First-principles data

DFT-r2SCAN gives the 10 O atoms (those within 4 Å of the defect) at an O vacancy (charge 0; the missing O was bonded to 1 Ga and 2 Zn; nearest metals Zn at 1.7 Å, Ga at 1.9 Å, Zn at 2.5 Å, Zn at 3.3 Å and Ga at 3.8 Å) in low-density a-InGaZnO$_4$ (ρ = 5.53 g/cm³) (remark: not checked against measurements; a learned potential made the glass; it may ionize in a larger cell) a mean initial-state chemical shift in O 1s binding energy with respect to the same sites in the defect-free host of -0.05 eV.